compound; space group; method; result
Cs2PdF5; P4/mmm; r²SCAN; atomic volume 22.1 Å3/atom
Ni4InSi; Pmc21; r²SCAN; "average net Bader charge per Ni atom -0.25 e; average net Bader charge per In atom 0.47 e; average net Bader charge per Si atom 0.52 e"
BaAg₆Zn₂; P4/mmm; r²SCAN; "Ba 5d partial density of states at the Fermi level per eV per Ba atom 0.92; Ag 4d partial density of states at the Fermi level per eV per Ag atom 0.039; Zn 3d partial density of states at the Fermi level per eV per Zn atom 0.008"
CsBe2GaF8; R-3m; r²SCAN; "nearest-neighbour Be–F distance 1.48 angstrom; nearest-neighbour Ga–F distance 1.88 angstrom; nearest-neighbour Cs–F distance 3.12 angstrom"
La₂CoMnO₆; R-3; r2SCAN+U shifted to the HSE06 gap; "n⊥c (λ = 589 nm) 2.66; c-axis refractive index at 589 nm 2.61"
Sc₇SbS₅; Cmcm; r²SCAN; atomic volume 19.1 Å3/atom
RbSi; I4₁/acd; r²SCAN; "density-of-states mass of conduction electrons 1.0 m₀; NC (300 K) 2.6e+19 cm⁻³; energy offset of the second conduction band from the first 0.00 eV; hole effective mass 1.6 m₀; hole DOS mass mdh 1.3 m₀; valence-band effective DOS at 300 K 3.9e+19 cm⁻³"
Sc₆Sb₅Se; C2/m; r²SCAN; atomic volume 24.6 Å3/atom
CuAg4Au5; P4/mmm; r²SCAN; compression modulus 132 GPa
Ba₂Zn₂In; C2/m; r²SCAN; "electric field gradient Vzz at In -1.11 ×10²¹ V/m²; η of the EFG at In 0.93; size of the In NMR quadrupolar coupling CQ 20.8 MHz; highest-frequency In NQR line 3.21 MHz"
Cs2SrI4; C2/m; r2SCAN + spin-orbit coupling; "spin splitting of the valence band 0.00 meV; valence-band spin-splitting constant 0.00 eV Å; energy separation of the spin-split conduction bands 0.00 meV; coefficient α of the linear-in-k spin splitting in the conduction band 0.00 eV Å"
Tl3WO7; Cmcm; r²SCAN; ΔEf -1.33 eV per atom
orthorhombic perovskite CsCaI₃; -; r2SCAN + spin-orbit coupling; "spin splitting of the valence band 0.00 meV; valence-band spin-splitting constant 0.00 eV Å; energy separation of the spin-split conduction bands 0.00 meV; coefficient α of the linear-in-k spin splitting in the conduction band 0.00 eV Å"
hexagonal Y2O2S; P-3m1; r²SCAN; compression modulus 127 GPa
C₉H₁₃Cl₃N₂O; P-1; r2SCAN+rVV10; "formation energy relative to the convex hull 263 meV/atom; cohesion energy 4.38 eV per atom; density 1.47 g/cm^3"
Mg₄ZrAg₅; P4/mmm; r²SCAN; "magnetization 0.049 T; Fermi-level spin polarization 10 %"